Calculations on tetragonal Mg2TiSn in No. 123 with r²SCAN yield a bulk modulus of 67 GPa. Calculations on monoclinic AmTaF7 in No. 11 with r²SCAN yield a mean electron mass of 9.90 m_e. With r²SCAN, we obtain for monoclinic CaLa2Ni4In2 in No. 12 a permittivity at 633 nm (ε1) of -0.95 and a permittivity at 633 nm (ε2) of 18. With r²SCAN, we obtain for LaAuGa in P-6m2 a resistivity times mean free path along worst axis of 29.7 ×10⁻¹⁶ Ω m². Calculations on Zr4AuGa3 in Pmm2 with r²SCAN yield a width of hyperbolic range of 0.00 eV and a mean interband ε2 from 800 to 2500 nm of 32. Calculations on orthorhombic LaMn2Si3 in No. 63 with r²SCAN yield an electrons per atom (filled shells, La 5d) of 2.4, a band centre from the Fermi level (filled shells, La 5d) of -2.87 eV, an electrons per atom (filled shells, La 4f) of 0.2, a band centre from the Fermi level (filled shells, La 4f) of -1.93 eV, an electrons per atom (filled shells, Mn 3d) of 6.0 and a band centre from the Fermi level (filled shells, Mn 3d) of -2.29 eV. With HSE, we obtain for NiAl2Se4 in R-3m a calculated least direct gap of 2.16 eV. With r²SCAN, we obtain for Rb2IrCl2F4 in C2/m a cohesive energy with spin-orbit coupling of 3.64 eV/atom. Calculations on orthorhombic Y2ScIn in No. 44 with r²SCAN yield a reflectance (450 nm) of 47 %, a reflectance (550 nm) of 55 %, a reflectance (633 nm) of 51 % and a reflectance (650 nm) of 51 %. Calculations on rhombohedral Ca3Ir7B2 in No. 166 with r²SCAN (remark: metallic, and in good metals electrons carry most of the heat) yield a bulk over shear modulus of 2.88, a longitudinal sound speed of 4.66 km/s, a transverse sound speed of 2.27 km/s, a mean sound speed of 2.55 km/s, a Debye temperature of 304 K and a minimum lattice thermal conductivity of 0.82 W/(m K). Calculations on RbMgZnF6 in Imma with HSE yield a sizes of the largest moments within atomic spheres (Zn) of 0.32 μB and a sizes of the largest moments within atomic spheres (F) of 0.17 μB. With r²SCAN, we obtain for Li2CdSn in F-43m (remark: metallic, and in good metals electrons carry most of the heat) a bulk over shear modulus of 1.56, a longitudinal sound speed of 3.89 km/s, a transverse sound speed of 2.29 km/s, a mean sound speed of 2.54 km/s, a Debye temperature of 281 K and a minimum lattice thermal conductivity of 0.65 W/(m K). With r²SCAN, we obtain for triclinic NiCu7Zn4 in No. 2 a volume of 12.0 Å³/atom. With HSE, we obtain for monoclinic C11H15N5O6 in No. 4 a calculated band gap of 2.85 eV. With r²SCAN, we obtain for Cu5Au4Al in P-1 an interband ε2 (0.5 eV) of 110, an interband ε2 (0.75 eV) of 45, an interband ε2 (1 eV) of 17, an interband ε2 (1.25 eV) of 8.6, an interband ε2 (1.5 eV) of 5.2 and an interband ε2 (2 eV) of 5.3. Calculations on C13H14ClNO2S2 in P21 with r²SCAN+rVV10 yield an electron mass (along b) of 6.0 m_e, an electron mass (at 5° from c) of 14 m_e and an electron mass (at 5° from the normal to the bc plane) of 39 m_e.